{"formula": "orthorhombic Au3 Hf1", "sg": "Pmmn", "case": "(011) top surface, current in that plane and perpendicular to [100], single crystal with fully diffuse surfaces, with the a axis shorter than b", "xc": "r2SCAN + a Boltzmann size-effect model", "remark": "not checked against measurements; its bulk resistivity comes from a calculation that missed its lab check", "square-wire resistivity at 295 K and 5 nm linewidth [μΩ·cm]": 53.5, "square-wire resistivity at 295 K and 10 nm linewidth [μΩ·cm]": 37.7, "square-wire resistivity at 295 K and 20 nm linewidth [μΩ·cm]": 29.7}
{"formula": "cubic diamond (C)", "case": "Ga at a substitutional site, charge 0, spin 1/2, about C3v symmetry, nucleus: C with 4 C at 1.53 to 1.54 Å, 3.72 Å from the atom with the most spin, mean of 3 alike", "xc": "HSE", "principal ¹³C hyperfine coupling constant of smallest magnitude [MHz]": 2.11, "intermediate-magnitude principal value of the ¹³C hyperfine tensor [MHz]": 2.18, "largest-magnitude principal value of the ¹³C hyperfine tensor [MHz]": 6.69, "core spin-polarisation contribution to the ¹³C Fermi contact term [MHz]": -1.24}
{"formula": "polar orthorhombic (Pca21) HfO2 with Ce on 12.5% of the cation sites", "case": "(111) film at -2% biaxial strain, one quasi-random Hf28Ce4O64 cell, uniform polarization reversal with the polar and spacer layers swapping roles", "xc": "r2SCAN+rVV10", "mean anion travel with respect to the cation sublattice [Å]": 0.550, "effective charge of an anion over its travel [e]": -1.94}
{"formula": "amorphous In-Zn-O with In:Zn = 2:1", "case": "In atom (bonded to 5 O; 3.17 Å from the defect) at an O vacancy holding two H (charge 0; as two H on metals; the missing O was bonded to 3 In and 1 Zn; nearest metals In at 2.0 Å, In at 2.1 Å, In at 2.4 Å, Zn at 2.7 Å and In at 3.3 Å)", "xc": "LAK on r2SCAN geometries", "remark": "such values missed their lab check, which had only other elements; a learned potential made the glass", "C_Q (e²qQ/h) of ¹¹⁵In [MHz]": 178}
{"formula": "amorphous SiO2 with 4.1 OH/nm²", "case": "band of the O-H stretch of hydrogen-bonded OH bonded to Si (the lower in wavenumber of 2 such; one mode per cell) at the reacting site before the step O-H* + O-Si(nPr)Cl2* → (O)2Si(nPr)Cl* + HCl (earlier: Si(nPr)Cl3 binds at O-H and loses Cl as HCl), 1.5 nm² cell", "xc": "r2SCAN+rVV10", "remark": "not checked against measurements; one small patch, and a learned potential made the glass", "out-of-plane IR intensity per cell [km/mol]": 0.1}
{"formula": "amorphous 2:3:1 indium-gallium-zinc oxide", "case": "O atom (bonded to 1 In, 1 Ga and 1 Zn at 1.84 to 2.17 Å), defect-free, quenched sample 6", "xc": "LAK on r2SCAN geometries", "remark": "such values missed their lab check; a learned potential made the glass", "oxygen-17 quadrupolar coupling C_Q [MHz]": 4.48}
{"formula": "anatase (TiO2)", "case": "Cu incorporated on the Ti sublattice, net spin 5 μB at charge +2 and 4 μB at charge +1", "xc": "DD-r2SCAN", "remark": "the same atoms are lower as another defect; such values missed their lab check", "vertical PL energy, conduction band electron captured by the defect at q = +2 [eV]": 2.00}
{"formula": "amorphous GeSe2", "case": "reaction Ge-Se + HBr → Ge-Br + H-Se of one molecule with one Ge-Se bond, at one 2.51 Å bond picked as typical, with the attacked Ge bonded to 3 Se and 1 Ge, and the leaving Se to 3 Ge at angles of 105° and 111° to the bond", "xc": "PBE0-D3(BJ) on r2SCAN+rVV10 geometries", "remark": "the same calculation in r2SCAN+rVV10 missed its lab check on reaction energies; a learned potential made the glass", "ΔE_r with respect to the isolated gas molecule and the empty glass host (exothermic if < 0) [eV]": -0.04}
{"formula": "hydroxylated monoclinic HfO2(-111), with 2.3 terminal OH and 2.3 bridging OH per nm²", "case": "band of the bend of OH bonded to two Hf (the 3rd highest in wavenumber of 3 such; one mode per cell) at the reacting site after the step O-H* + HfBr4 → O-HfBr3* + HBr, 1.3 nm² cell", "xc": "r2SCAN+rVV10", "remark": "not checked against measurements; the product may have lower forms", "out-of-plane IR intensity per cell [km/mol]": 72}
{"formula": "Mg_Hf defect near the interface between amorphous HfO2 and the amorphous InGaZn4O7 beneath it", "case": "0.7 Å into the amorphous HfO2 from interface 1, at a site bonded to 5 O", "xc": "r²SCAN", "remark": "one site in one model; involves a charge at which the stack's own anions bond to each other; not converged with the cell's size; the same calculation in HSE06 missed its lab check", "defect level (+2/0) above E_V of a-InGaZn4O7 [eV]": 0.53, "defect level (0/-2) above E_V of a-InGaZn4O7 [eV]": 0.75}
{"formula": "the aqueous cleavage of the Si-O bond of Si(GeH3)3-OH (a cluster model of SiGe) by HF", "case": "3 further explicit waters, etchant at 1 mol/L, associative path", "xc": "PBE0-D3(BJ)/SMD//B3LYP-D4", "remark": "this method missed its lab check", "relative Gibbs energy of the pre-reactive complex (25 °C, separated reactants as zero) [kJ mol⁻¹]": 14.3, "free energy of the adduct intermediate relative to the isolated reactants at 25 °C [kJ mol⁻¹]": 60.3, "Gibbs free energy ΔG at 25 °C of the second transition state, involving cleavage of the Si–O bond and 2 hydrogen transfers, referenced to infinitely separated reactants [kJ mol⁻¹]": 63.6, "free energy of the product complex with respect to the isolated reactants at 25 °C [kJ mol⁻¹]": 18.8}
{"formula": "the transition state of the gas-phase protolysis PtF6 + CH3OH → Pt(CH3O)F5 + HF", "case": "triplet path, step 2 of 2", "xc": "ωB97X-D3(BJ)", "r_Pt–F (bond cleaved in the reaction) [Å]": 2.39, "Mayer bond order for the platinum–fluorine bond that undergoes cleavage in the reaction": 0.22, "r_H–O (bond cleaved in the reaction) [Å]": 3.34, "Mayer bond order for the hydrogen–oxygen bond that undergoes cleavage in the reaction": 0.00, "r_Pt–O (bond formed during the reaction) [Å]": 2.77, "Mayer bond order (MBO) of the Pt–O bond created during the reaction": 0.13}
{"formula": "beta-Si3N4", "sg": "P6_3/m", "case": "Ti incorporated on the Si sublattice next to Mg incorporated on the Si sublattice, net spin 1 μB at charge -1 and 0 μB at charge -2", "xc": "DD-r2SCAN", "remark": "such barriers missed their lab check, and real ones can be far lower", "Marcus barrier height for hole trapping at the defect with charge -2 [eV]": 0.25}
{"formula": "polar Pca2_1 Hf0.5Zr0.5O2(001) slab between the O faces of two RuO2(100) electrodes shorted together", "case": "8 cation planes thick, ordered alloy, rutile RuO2 strained to fit the film, abrupt single-domain model, polarization counted from cubic fluorite, with 1/2 O removed and 1/2 N added for each outermost cation at its top interface, polarized away from the top interface", "xc": "TASK on r2SCAN+rVV10 geometries", "remark": "the same calculation in HSE06 missed its lab check; an electrode reconstructed; sensitive to spin", "Φ_n (P pointing away from the interface) [eV]": 3.43, "electron Schottky barrier height with polarization pointing toward the interface [eV]": 2.36, "hole SBH at the interface on the tail side of the polarization vector [eV]": 1.89, "φ_Bp at the interface where P points from the film into the electrode [eV]": 2.96}
{"formula": "Al replacing Ru at the coincidence heterointerface of RuAl(110) and the Si-terminated (111) face of 3C-SiC", "case": "substituting on the most compressed Ru site, one antisite atom per 1.64 nm², matched at 13:20 surface cells, rotated by 16.1°, SiC strained by 0.8% and -1.3%", "xc": "r²SCAN", "remark": "not checked against measurements; an idealized interface, with no sites tried inside the SiC; the host has moments that may be an artifact", "segregation energy from substitutional solution in the RuAl bulk (negative when the solute is bound) [eV]": 0.35}
{"formula": "amorphous In-Ga-O with In:Ga = 1:5", "case": "Ga atom (with a share of the trapped electrons; neighbours O at 1.90, 1.91 and 1.92 Å; H at 2.17 Å; nearest metal Ga at 2.38 Å; 1.44 Å from the defect) at an O vacancy holding one H (charge -1; as H on metal; the missing O was bonded to 1 In and 2 Ga; nearest metals Ga at 1.4 Å, Ga at 1.6 Å, In at 2.4 Å, Ga at 2.8 Å and Ga at 3.4 Å)", "xc": "HSE06 on r2SCAN geometries", "remark": "such values missed their lab check; a learned potential made the glass; metals trap two of the electrons, and in HSE06 such forms are almost never as stable as charge +1", "⁷¹Ga quadrupole coupling constant (C_Q) [MHz]": -28.8, "electric field gradient asymmetry parameter": 0.30}
{"formula": "bare Rh(111)", "case": "band of the Rh-Si stretch of Si bonded to three C and Rh (mixed with the skeletal bend at Si bonded to three C and Rh; one mode per cell) at the reacting site after the step SiMe3(NMe2) → SiMe3* + NMe2*, 1.0 nm² cell", "xc": "rev-vdW-DF2", "remark": "such values missed their lab check in r2SCAN+rVV10; the product may have lower forms", "harmonic wavenumber [cm^-1]": 299}
{"formula": "(0001)-oriented α-Al2O3 with a bare surface", "case": "band of the antisymmetric Al-O stretch of O bonded to three Al and Hf (mixed with the Al-O stretch of O bonded to three Al and Hf; Hf-O stretch of O bonded to three Al and Hf; the lower in wavenumber of 2 such; one mode per cell) at the reacting site before the step HfCl3* → HfCl2* + Cl* (earlier: HfCl4 dissociates at its bond to Cl), 1.4 nm² cell", "xc": "GGA-PBEsol", "remark": "not checked against measurements; other bonds also changed, which the equation doesn't show", "out-of-plane IR intensity per cell [km/mol]": 81}
{"formula": "amorphous In-Ga-Zn oxide (In:Ga:Zn = 3:2:1)", "case": "O atom (bonded to 4 In; 2.73 Å from the defect) at an O vacancy (charge +2; the missing O was bonded to 4 In; nearest metals In at 2.2 Å, In at 2.4 Å, In at 2.5 Å, In at 2.5 Å and In at 3.0 Å)", "xc": "HSE06 on r2SCAN geometries", "remark": "such values missed their lab check; a learned potential made the glass", "oxygen-17 quadrupolar coupling C_Q [MHz]": 3.86}
{"formula": "bare Ag(111)", "case": "ordered monolayer of the thiol C11H24OS (R-SH → RS* + ½ H2, R = 11-hydroxyundecyl)", "xc": "r2SCAN+rVV10 on rev-vdW-DF2 geometries", "remark": "this kind of calculation missed its lab check; without the metal adatoms that real thiolates bind", "coverage Γ of lowest E per molecule (tested at 3.97, 4.63 and 5.56) [molecules/nm²]": 3.97}
{"formula": "V_O with added H near the a-HfO2/a-SiO2 interface (model 2)", "case": "0.3 Å into the amorphous HfO2 from interface 1", "xc": "HISS", "remark": "one site in one model; a metastable level in HSE06; the glass itself may hold the carrier; the same calculation in HSE06 missed its lab check", "defect level (+1/0) above E_V of a-HfO2 [eV]": 5.59}
{"formula": "amorphous 5:1:6 indium-gallium-zinc oxide", "case": "O atom (neighbours In at 2.09 Å (which has 5 O), Zn at 2.09 Å (5 O), In at 2.15 Å (6 O), In at 2.20 Å (6 O)), defect-free, quenched sample 7, 1 eV broadening, energy scale calibrated to ZnO's measured peak", "xc": "LAK with a full core hole on r2SCAN geometries", "remark": "such values missed their lab check; a learned potential made the glass", "O K-edge XANES onset energy at σ = 0.25 Mb [eV]": 531.22, "centre of gravity of the oxygen K-edge X-ray absorption spectrum over 528–548 eV [eV]": 538.52, "O K-edge XANES peak energy (peak 1 of 4) [eV]": 532.4, "absorption peak position E_peak at the O K edge (peak 2 of 4) [eV]": 534.9, "E_peak (O K-edge absorption, peak 3 of 4) [eV]": 537.6, "position of the 4th of 4 absorption peaks at the O K edge [eV]": 544.1}
{"formula": "amorphous Ga-Zn-O with Ga:Zn = 5:1", "case": "metal atom (of those within 4 Å) whose 1s level changes most at an O vacancy (charge +2)", "xc": "HSE06 ΔSCF on r2SCAN geometries", "remark": "not checked against measurements; a learned potential made the glass; without the cell's charged background, about 0.2 eV higher per unit of positive charge; some sites include a lasting rearrangement of the glass", "average Ga 2p binding energy shift for 28 sites occupied by Ga, with respect to the Ga average in the defect-free film [eV]": 0.53, "Ga 2p BE shift vs. the defect-free film's Ga mean (lowest of 28 Ga sites) [eV]": -0.20, "maximum ΔE_B(Ga 2p) over 28 Ga-occupied sites, referenced to the mean for Ga in the defect-free film [eV]": 1.29, "Ga 2p BE shift vs. the defect-free film's Ga mean (average of the 22 sites with 4 O as bonded neighbors) [eV]": 0.60, "Ga 2p BE shift vs. the defect-free film's Ga mean (average of the 5 sites with 5 O as bonded neighbors) [eV]": 0.09}
{"formula": "amorphous 3:1:1 indium-gallium-zinc oxide", "case": "Ga atom (bonded to 5 O at 1.87 to 2.05 Å), defect-free, quenched sample 7", "xc": "r2SCAN with semicore states", "remark": "such values missed their lab check; a learned potential made the glass", "⁷¹Ga quadrupole coupling constant (C_Q) [MHz]": 16.5}